DFT results

Cs2AgPbBr5Cl [I4mm]; SevenNet-0 (machine-learned potential); maximum phonon frequency at Γ (simulation cell): 161.1 cm-1
ordered Ba2.5Sr0.5Ti2O7 [Amm2]; SevenNet-0 (machine-learned potential); maximum phonon frequency at Γ (simulation cell): 706.3 cm-1; enthalpy of mixing ΔH_mix from the I4/mmm end members Sr3Ti2O7 and Ba3Ti2O7: 5.969 meV atom⁻¹
ordered PbS0.2Te0.6Se0.2 [Imm2]; GFN1-xTB (tight binding); maximum phonon frequency at Γ (simulation cell): 254.4 cm-1
Na3LiO4 [Cm]; PBEsol; maximum phonon frequency at Γ (simulation cell): 880.0 cm-1
Zr4Ti4CuAg3 [I4mm]; PET-OMat-S (machine-learned potential); maximum phonon frequency at Γ (simulation cell): 263.9 cm-1; enthalpy of mixing ΔH_mix from the P4/nmm end members ZrTiAg and ZrTiCu: 8.070 meV atom⁻¹
ZnVO3 [Cmcm]; CHGNet 0.3.0 (machine-learned potential); maximum phonon frequency at Γ (simulation cell): 857.7 cm-1
CaH4O2BrCl [Cm]; MACE-MPA-0 (machine-learned potential); maximum phonon frequency at Γ (simulation cell): 3491 cm-1
Pb2TiSnO6 [P4/mmm]; PBEsol; maximum phonon frequency at Γ (simulation cell): 773.8 cm-1
ordered K0.5Li0.5NbO3 [R3]; SevenNet-0+D3(BJ) (machine-learned potential); maximum phonon frequency at Γ (simulation cell): 884.5 cm-1
Cs3AgAuI [C2/c]; SevenNet-l3i5 (machine-learned potential); maximum phonon frequency at Γ (simulation cell): 67.42 cm-1; enthalpy of mixing ΔH_mix from the C2/c end members Cs3Au2I and Cs3Ag2I: -2.762 meV atom⁻¹
Fe2Co3Si3 [Amm2]; PBEsol; maximum phonon frequency at Γ (simulation cell): 462.5 cm-1
Nb6Co5Rh [C2/m]; MACE-MPA-0 (machine-learned potential); maximum phonon frequency at Γ (simulation cell): 226.3 cm-1
SbVO4 [I41/a]; PET-MAD-S 1.6 (machine-learned potential); maximum phonon frequency at Γ (simulation cell): 753.7 cm-1
Sr5MgSn2O [Cm]; PBEsol; maximum phonon frequency at Γ (simulation cell): 387.4 cm-1; enthalpy of mixing ΔH_mix from the P-3m1 end members Sr6Sn2O and Mg6Sn2O: -17.74 meV atom⁻¹
AgTeCl5F [I4mm]; PET-MAD-S 1.6 (machine-learned potential); maximum phonon frequency at Γ (simulation cell): 406.0 cm-1
ScAg3P2O8 [C2/m]; SevenNet-l3i5 (machine-learned potential); maximum phonon frequency at Γ (simulation cell): 1058 cm-1